[HSE06 on r²SCAN geometries] amorphous indium gallium zinc oxide with an atomic ratio of In:Ga:Zn = 3:1:2, O atom (bonded to 2 In, 1 Ga and 1 Zn; 3.22 Å from the defect) at an O vacancy (charge 0; the missing O was bonded to 3 In; nearest metals In at 1.9 Å, In at 1.9 Å, In at 2.3 Å, Zn at 3.5 Å and Zn at 3.5 Å) (remark: such values missed their lab check; a learned potential made the glass; the sign means little, as η is near 1): ¹⁷O NMR quadrupolar coupling parameter C_Q = 1.99 MHz
[r2SCAN] amorphous indium gallium zinc oxide with an atomic ratio of In:Ga:Zn = 1:2:1, O atom (bonded to 1 In, 1 Ga and 1 Zn; 3.15 Å from the defect) at an O vacancy holding one H (charge +1; as H on metal; the missing O was bonded to 1 In and 2 Ga; nearest metals Ga at 1.7 Å, In at 2.7 Å, Ga at 2.9 Å, Ga at 3.0 Å and Zn at 3.1 Å) (remark: such values missed their lab check; a learned potential made the glass): ¹⁷O NMR quadrupolar coupling parameter C_Q = 5.23 MHz, η_Q = 0.56
[LAK on r²SCAN geometries] a-In-Ga-O (cation ratio In:Ga = 1:2), O atom (bonded to 3 Ga; 3.08 Å from the defect) at an O vacancy with two H 3.5 and 4.1 Å away (charge 0; as two H on metals; the missing O was bonded to 1 In and 2 Ga; the metals nearest to the vacant site are Ga at 2.0 Å, In at 2.0 Å, Ga at 2.3 Å, In at 3.0 Å and In at 3.5 Å) (remark: such values missed their lab check; a learned potential made the glass): ¹⁷O NMR quadrupolar coupling parameter C_Q = 5.05 MHz
[r2SCAN] amorphous InGaZnO4 of low density (5.53 g/cm³), O atom (bonded to 2 In and 1 Ga; 3.67 Å from the defect) at interstitial H (charge -1; as H on metal; nearest metals Ga at 1.5 Å, Ga at 2.7 Å, Ga at 2.8 Å, Ga at 3.2 Å and Zn at 3.3 Å) (remark: such values missed their lab check; a learned potential made the glass; usually not the lowest form at this charge; includes a lasting rearrangement of the glass): ¹⁷O NMR quadrupolar coupling parameter C_Q = 3.96 MHz, η_Q = 0.08
[LAK on r²SCAN geometries] amorphous In-Ga-Zn oxide (In:Ga:Zn = 1:4:1), O atom (bonded to 2 Ga and 1 Zn at 1.80 to 2.19 Å), defect-free, quenched sample 4 (remark: such values missed their lab check; a learned potential made the glass): ¹⁷O NMR quadrupolar coupling parameter C_Q = 6.01 MHz
[LAK on r²SCAN geometries] am-In2O3, O atom (bonded to 3 In; 2.67 Å from the defect) at interstitial H (charge -1; as H on metal; nearest metals In at 1.9 Å, In at 2.1 Å, In at 2.9 Å, In at 3.3 Å and In at 3.4 Å) (remark: such values missed their lab check; a learned potential made the glass; usually not the lowest form at this charge): ¹⁷O NMR quadrupolar coupling parameter C_Q = 3.94 MHz
[LAK on r²SCAN geometries] amorphous indium gallium zinc oxide with an atomic ratio of In:Ga:Zn = 10:1:1, O atom (bonded to 3 In and 1 Ga; 3.26 Å from the defect) at an O vacancy (charge 0; the missing O was bonded to 4 In; nearest metals In at 1.8 Å, In at 2.0 Å, In at 2.4 Å, In at 2.7 Å and In at 3.9 Å) (remark: such values missed their lab check; a learned potential made the glass): ¹⁷O NMR quadrupolar coupling parameter C_Q = -2.18 MHz
[LAK on r²SCAN geometries] a-In-Zn-O (cation ratio In:Zn = 2:1), O atom (bonded to 1 In and 3 Zn; 2.75 Å from the defect) at interstitial H (charge -1; as a hydroxyl; nearest metals In at 2.5 Å, Zn at 2.5 Å, In at 2.6 Å, In at 2.7 Å and In at 3.0 Å) (remark: such values missed their lab check; a learned potential made the glass; it may ionize in a larger cell; metals trap two of the electrons, and in HSE06 such forms are almost never as stable as charge +1): ¹⁷O NMR quadrupolar coupling parameter C_Q = 2.56 MHz